Simulation summary

With PBEsol at r2SCAN's lattice, we obtain for Al on Hf's site next to interstitial H in HfZrO4 [Pc] (polar orthorhombic phase, Hf and Zr in alternate (001) planes, charge 0, C1 symmetry, local vibrational mode: the highest of 2, mainly a stretch of O-H) a mode frequency (harmonic) of 3247 cm^-1.
With r2SCAN+rVV10//rev-vdW-DF2, we obtain for the reaction TiCpCl3* + Al* → TiCpCl2* + AlCl* on Al-terminated γ-TiAl(110) (remark: this method puts whole depositions too far uphill; the energy of spin polarization is rev-vdW-DF2's; the slab's lower magnetic state isn't used) a reaction energy with each species adsorbed separately of -1.91 eV.
With r2SCAN meta-GGA, we obtain for hydrogen interstitial defect in a-Ga-Zn-O, Ga/Zn = 5/1 (-1 charge state, hydroxyl O coordinated to Ga (2.03 Å), Zn (2.09 Å) and Ga (2.10 Å), H 1.55 Å from its second-nearest O) (remark: a learned potential made the glass; this method's wavenumbers just missed their lab check) an O-H stretching frequency in the harmonic approximation of 2858 cm^-1, a length of the O–H bond of 1.009 Å and a Bader charge of H of 0.63 e.
With RPBE//rev-vdW-DF2, we obtain for the elementary step PH2* + * → PH* + H* on tetragonal MoSi2(112) with Si termination (remark: not checked against measurements) a reaction energy with each species adsorbed separately of -0.30 eV.
Calculations on the reaction Hf(OtBu)4 → C16H35HfO4* + H* (by C-H scission; Hf(OtBu)4 = tetrakis(tert-butoxo)hafnium) at a full inhibitor layer of ethanol (bound by EtOH → C2H5O* + ½ H2; 6.7 per nm²), less one molecule per cell, on bare tungsten(110) (cell footprint 1.48 nm²) with rev-vdW-DF2//r2SCAN+rVV10 (remark: not checked against measurements; an unconfirmed saddle; the inhibitors move aside, over an unknown barrier; the reference layer relaxed to a lower form) yield a TS energy relative to separated reactants of 1.51 eV, a reaction barrier from the adsorbed state of 2.30 eV and a shift of the transition-state energy by the inhibitor, inhibited less uninhibited surface, each at its best site of 3.74 eV.
With harmonic transition-state theory on RPBE//rev-vdW-DF2, we obtain for the reaction WO2F* → WO2* + F* on Si-terminated tetragonal WSi2(112) (remark: the surface itself rearranges) a log10 of the site-normalized backward rate constant in s⁻¹ at unit coverages, 300 °C of 1.8.
With r2SCAN-D4//ωB97X-D3(BJ), we obtain for the gas-phase dissociative electron attachment e⁻ + CF2=CFCH=CH2 → CH2CCFCF2⁻ + H (parent molecule: 1,1,2-trifluoro-1,3-butadiene) (remark: not checked against measurements) a 0 K thermochemical threshold energy of 2.98 eV.
Calculations on the third transition state in the aqueous cleavage of the Si-O bond of Si(OSiH3)2(OH)-OSiH3 (a cluster model of SiO2) by HF2⁻ with NH4⁺ (3 further explicit waters, etchant at 1 mol/L, its parts already together, associative path; at this point: Si-O breaks) with ωB97M-V/SMD//B3LYP-D4 yield a Wiberg bond index (WBI) for the Si-O bond to the departing group of 0.22, an IAO charge on the central Si atom of 1.93 e and an IAO partial charge of the leaving oxygen atom of -0.88 e.
With RPBE, we obtain for O vacancy near the amorphous Al2O3/amorphous InGaZnO4 interface (1.6 Å into the amorphous InGaZnO4 from interface 2, total charge 0, reaction: the O vacancy + H2 → 2 H on its cations) (remark: one path at one site in one model; not checked against measurements) a forward barrier height of 1.25 eV, an E_a,rev of 0.92 eV and an E_FS − E_IS of 0.33 eV.
Calculations on a regular Si atom (as a self-trapping site) near the interface of monoclinic HfO2(001) on amorphous SiO2 (4-coordinated site (all O) in amorphous SiO2, 0.6 Å away from interface 1) with HISS (remark: one site in one model; a metastable level in HSE06; includes a wider rearrangement of the stack; the carrier is trapped on other atoms nearby; the same calculation in HSE06 missed its lab check) yield an E_t − E_V (-1/-2, m-HfO2) of 5.50 eV.
Calculations on Pca2₁ ZrO2 with 3.12% Mn on cation sites, compensated by vacancies on 1.56% of O sites (fully relaxed, single Zr31MnO63 SQS) with DFT-LDA (remark: not checked against measurements) yield a Hill-averaged bulk modulus of 217 GPa and a shear modulus G (VRH) of 102 GPa.
Calculations on dissociative electron capture by gaseous PbH2 to give PbH + H⁻ with PBE0-D3(BJ)//ωB97X-D3(BJ) (remark: not checked against measurements) yield a 0 K thermochemical threshold energy of 1.51 eV.